Relaxed structures from a DFT study of ZrHCl3 adsorbed on Al-terminated D023-ZrAl3(110)

They can include metastable forms and reference structures, such as a clean host or a free molecule. Learned potentials proposed many of the starting structures, and made any amorphous part.

A slab (Al66Cl3HZr19), relaxed in rev-vdW-DF2 with the first 48 atoms held:
89
Lattice="12.1265 0 0 -0.2084 12.1247 0 0 0 25" pbc="T T F"
Al 6.063 0 6
Al 0.993 1.01 6
Al 8.05 2.021 6
Al 2.979 3.031 6
Al 10.036 4.042 6
Al 4.966 5.052 6
Al -0.104 6.062 6
Al 6.952 7.073 6
Al 1.882 8.083 6
Al 8.938 9.094 6
Al 3.869 10.104 6
Al 10.925 11.114 6
Al 3.529 0.505 7.417
Zr 10.662 1.439 7.417
Zr 5.437 2.602 7.417
Al 0.444 3.537 7.417
Al 7.502 4.546 7.417
Zr 2.508 5.481 7.417
Zr 9.41 6.644 7.417
Al 4.416 7.579 7.417
Al 11.474 8.588 7.417
Zr 6.481 9.523 7.417
Zr 1.256 10.685 7.417
Al 8.389 11.62 7.417
Al 6.063 0 8.834
Al 0.993 1.01 8.834
Al 8.05 2.021 8.834
Al 2.979 3.031 8.834
Al 10.036 4.042 8.834
Al 4.966 5.052 8.834
Al -0.104 6.062 8.834
Al 6.952 7.073 8.834
Al 1.882 8.083 8.834
Al 8.938 9.094 8.834
Al 3.869 10.104 8.834
Al 10.925 11.114 8.834
Zr 3.451 0.581 10.25
Al 10.584 1.516 10.25
Al 5.515 2.525 10.25
Zr 0.522 3.46 10.25
Zr 7.423 4.623 10.25
Al 2.43 5.558 10.25
Al 9.488 6.567 10.25
Zr 4.495 7.502 10.25
Zr 11.396 8.665 10.25
Al 6.403 9.599 10.25
Al 1.334 10.608 10.25
Zr 8.467 11.543 10.25
Al 6.067 0.006 11.581
Al 8.046 2.018 11.58
Al 10.038 4.034 11.564
Al 12.02 6.067 11.584
Al 1.883 8.081 11.618
Al 3.874 10.104 11.573
Al 0.989 1.002 11.683
Al 2.963 3.014 11.712
Al 4.976 5.065 11.699
Al 6.959 7.078 11.676
Al 8.962 9.11 11.719
Al 10.913 11.09 11.722
Zr 10.641 1.436 13.038
Zr 9.43 6.621 13.031
Zr 6.481 9.543 13.036
Zr 1.281 10.665 13.045
Zr 5.439 2.601 13.051
Zr 2.483 5.489 13.082
Al 4.486 7.527 13.347
Al 3.46 0.58 13.418
Al 0.496 3.453 13.37
Al 7.429 4.614 13.408
Al 11.459 8.605 13.416
Al 8.463 11.546 13.426
Al 6.065 0.013 14.235
Al 8.034 2.016 14.233
Al 9.997 4.01 14.2
Al 3.895 10.135 14.219
Al 11.945 6.018 14.324
Al 6.984 7.1 14.444
Al 1.935 8.146 14.393
Al 0.967 0.978 14.461
Al 4.984 5.046 14.545
Al 8.976 9.089 14.542
Al 10.926 11.075 14.545
Al 3.01 3.032 14.61
Zr 2.345 5.723 16.044
H 2.134 7.721 16.074
Cl -0.05 5.875 16.756
Cl 2.438 3.304 16.911
Cl 4.691 5.925 16.857

A slab (Al66Cl3HZr19), relaxed in rev-vdW-DF2 with the first 48 atoms held:
89
Lattice="12.1265 0 0 -0.2084 12.1247 0 0 0 25" pbc="T T F"
Al 6.063 0 6
Al 0.993 1.01 6
Al 8.05 2.021 6
Al 2.979 3.031 6
Al 10.036 4.042 6
Al 4.966 5.052 6
Al -0.104 6.062 6
Al 6.952 7.073 6
Al 1.882 8.083 6
Al 8.938 9.094 6
Al 3.869 10.104 6
Al 10.925 11.114 6
Al 3.529 0.505 7.417
Zr 10.662 1.439 7.417
Zr 5.437 2.602 7.417
Al 0.444 3.537 7.417
Al 7.502 4.546 7.417
Zr 2.508 5.481 7.417
Zr 9.41 6.644 7.417
Al 4.416 7.579 7.417
Al 11.474 8.588 7.417
Zr 6.481 9.523 7.417
Zr 1.256 10.685 7.417
Al 8.389 11.62 7.417
Al 6.063 0 8.834
Al 0.993 1.01 8.834
Al 8.05 2.021 8.834
Al 2.979 3.031 8.834
Al 10.036 4.042 8.834
Al 4.966 5.052 8.834
Al -0.104 6.062 8.834
Al 6.952 7.073 8.834
Al 1.882 8.083 8.834
Al 8.938 9.094 8.834
Al 3.869 10.104 8.834
Al 10.925 11.114 8.834
Zr 3.451 0.581 10.25
Al 10.584 1.516 10.25
Al 5.515 2.525 10.25
Zr 0.522 3.46 10.25
Zr 7.423 4.623 10.25
Al 2.43 5.558 10.25
Al 9.488 6.567 10.25
Zr 4.495 7.502 10.25
Zr 11.396 8.665 10.25
Al 6.403 9.599 10.25
Al 1.334 10.608 10.25
Zr 8.467 11.543 10.25
Al 6.071 0.001 11.602
Al 8.053 2.03 11.555
Al 10.041 4.044 11.584
Al -0.101 6.06 11.586
Al 1.874 8.079 11.561
Al 3.864 10.09 11.621
Al 0.995 1.009 11.69
Al 2.979 3.025 11.701
Al 4.983 5.061 11.715
Al 6.939 7.065 11.717
Al 8.948 9.107 11.719
Al 10.918 11.096 11.706
Zr 10.681 1.433 13.05
Zr 5.46 2.591 13.031
Zr 9.424 6.63 13.041
Zr 6.467 9.537 13.044
Zr 1.266 10.669 13.049
Zr 2.518 5.456 13.067
Al 3.521 0.519 13.168
Al 7.439 4.615 13.413
Al 4.476 7.518 13.409
Al 11.409 8.642 13.408
Al 8.455 11.558 13.415
Al 0.545 3.44 13.463
Al 8.086 2.041 14.185
Al 10.052 4.039 14.232
Al -0.101 6.042 14.237
Al 1.861 8.052 14.197
Al 5.91 12.121 14.327
Al 3.881 10.062 14.382
Al 4.988 5.073 14.533
Al 6.946 7.075 14.531
Al 8.937 9.091 14.528
Al 10.9 11.079 14.515
Al 0.919 0.966 14.617
Al 3.042 3.042 14.638
Zr 3.49 0.502 15.965
H 3.337 2.461 16.252
Cl 5.876 0.683 16.717
Cl 3.47 10.179 16.752
Cl 1.215 0.66 17.025

A slab (Al66Cl3HZr19), relaxed in rev-vdW-DF2 with the first 48 atoms held:
89
Lattice="12.1265 0 0 -0.2084 12.1247 0 0 0 25" pbc="T T F"
Al 6.063 0 6
Al 0.993 1.01 6
Al 8.05 2.021 6
Al 2.979 3.031 6
Al 10.036 4.042 6
Al 4.966 5.052 6
Al -0.104 6.062 6
Al 6.952 7.073 6
Al 1.882 8.083 6
Al 8.938 9.094 6
Al 3.869 10.104 6
Al 10.925 11.114 6
Al 3.529 0.505 7.417
Zr 10.662 1.439 7.417
Zr 5.437 2.602 7.417
Al 0.444 3.537 7.417
Al 7.502 4.546 7.417
Zr 2.508 5.481 7.417
Zr 9.41 6.644 7.417
Al 4.416 7.579 7.417
Al 11.474 8.588 7.417
Zr 6.481 9.523 7.417
Zr 1.256 10.685 7.417
Al 8.389 11.62 7.417
Al 6.063 0 8.834
Al 0.993 1.01 8.834
Al 8.05 2.021 8.834
Al 2.979 3.031 8.834
Al 10.036 4.042 8.834
Al 4.966 5.052 8.834
Al -0.104 6.062 8.834
Al 6.952 7.073 8.834
Al 1.882 8.083 8.834
Al 8.938 9.094 8.834
Al 3.869 10.104 8.834
Al 10.925 11.114 8.834
Zr 3.451 0.581 10.25
Al 10.584 1.516 10.25
Al 5.515 2.525 10.25
Zr 0.522 3.46 10.25
Zr 7.423 4.623 10.25
Al 2.43 5.558 10.25
Al 9.488 6.567 10.25
Zr 4.495 7.502 10.25
Zr 11.396 8.665 10.25
Al 6.403 9.599 10.25
Al 1.334 10.608 10.25
Zr 8.467 11.543 10.25
Al 6.059 0.002 11.606
Al 8.054 2.019 11.564
Al 10.039 4.046 11.58
Al 12.019 6.06 11.581
Al 1.885 8.075 11.558
Al 3.869 10.108 11.587
Al 1.017 1.024 11.721
Al 2.967 3.007 11.722
Al 4.967 5.047 11.695
Al 6.93 7.056 11.723
Al 8.949 9.105 11.699
Al 10.929 11.116 11.684
Zr 10.664 1.46 13.036
Zr 5.461 2.579 13.043
Zr 2.489 5.477 13.037
Zr 9.407 6.639 13.047
Zr 1.28 10.659 13.038
Zr 6.467 9.547 13.088
Al 3.512 0.518 13.428
Al 0.519 3.461 13.427
Al 7.422 4.63 13.443
Al 4.472 7.498 13.353
Al 11.403 8.65 13.404
Al 8.472 11.57 13.371
Al 8.08 2.056 14.198
Al 10.037 4.055 14.232
Al 12.004 6.054 14.233
Al 1.845 8.045 14.192
Al 3.805 10.035 14.314
Al 6.104 0.057 14.373
Al 1.028 1.005 14.543
Al 2.985 2.994 14.544
Al 4.94 5.025 14.488
Al 10.962 11.137 14.46
Al 6.953 7.07 14.631
Al 8.972 9.07 14.559
Zr 6.343 9.593 16.067
H 6.576 7.583 16.252
Cl 3.985 9.344 16.756
Cl 6.179 12.034 16.764
Cl 8.708 9.515 16.923

A slab (Al66Cl3HZr19), relaxed in rev-vdW-DF2 with the first 48 atoms held:
89
Lattice="12.1265 0 0 -0.2084 12.1247 0 0 0 25" pbc="T T F"
Al 6.063 0 6
Al 0.993 1.01 6
Al 8.05 2.021 6
Al 2.979 3.031 6
Al 10.036 4.042 6
Al 4.966 5.052 6
Al -0.104 6.062 6
Al 6.952 7.073 6
Al 1.882 8.083 6
Al 8.938 9.094 6
Al 3.869 10.104 6
Al 10.925 11.114 6
Al 3.529 0.505 7.417
Zr 10.662 1.439 7.417
Zr 5.437 2.602 7.417
Al 0.444 3.537 7.417
Al 7.502 4.546 7.417
Zr 2.508 5.481 7.417
Zr 9.41 6.644 7.417
Al 4.416 7.579 7.417
Al 11.474 8.588 7.417
Zr 6.481 9.523 7.417
Zr 1.256 10.685 7.417
Al 8.389 11.62 7.417
Al 6.063 0 8.834
Al 0.993 1.01 8.834
Al 8.05 2.021 8.834
Al 2.979 3.031 8.834
Al 10.036 4.042 8.834
Al 4.966 5.052 8.834
Al -0.104 6.062 8.834
Al 6.952 7.073 8.834
Al 1.882 8.083 8.834
Al 8.938 9.094 8.834
Al 3.869 10.104 8.834
Al 10.925 11.114 8.834
Zr 3.451 0.581 10.25
Al 10.584 1.516 10.25
Al 5.515 2.525 10.25
Zr 0.522 3.46 10.25
Zr 7.423 4.623 10.25
Al 2.43 5.558 10.25
Al 9.488 6.567 10.25
Zr 4.495 7.502 10.25
Zr 11.396 8.665 10.25
Al 6.403 9.599 10.25
Al 1.334 10.608 10.25
Zr 8.467 11.543 10.25
Al 8.05 2.019 11.585
Al 10.028 4.037 11.562
Al 12.019 6.053 11.597
Al 1.893 8.091 11.629
Al 3.874 10.116 11.572
Al 5.861 12.123 11.586
Al 1.009 1.019 11.701
Al 2.966 3.021 11.719
Al 4.973 5.066 11.719
Al 6.948 7.058 11.707
Al 8.949 9.099 11.708
Al 10.921 11.108 11.698
Zr 5.453 2.586 13.04
Zr 2.491 5.496 13.04
Zr 1.274 10.685 13.026
Zr 10.673 1.413 13.063
Zr 9.419 6.631 13.052
Zr 6.509 9.511 13.067
Al 11.486 8.581 13.159
Al 3.474 0.567 13.41
Al 0.511 3.469 13.4
Al 7.435 4.601 13.413
Al 4.465 7.524 13.431
Al 8.486 11.523 13.469
Al 8.053 2.001 14.237
Al 10.013 4.008 14.197
Al 3.891 10.117 14.213
Al 5.873 12.117 14.239
Al -0.1 5.977 14.327
Al 1.894 8.095 14.376
Al 1.025 1.043 14.514
Al 2.981 3.033 14.528
Al 4.96 5.051 14.526
Al 6.922 7.039 14.516
Al 10.974 11.141 14.603
Al 8.916 9.053 14.677
H 1.364 8.358 16.015
Zr 11.499 8.566 15.976
Cl 11.704 6.169 16.743
Cl 9.151 8.655 17.034
Cl 11.804 10.797 17.008
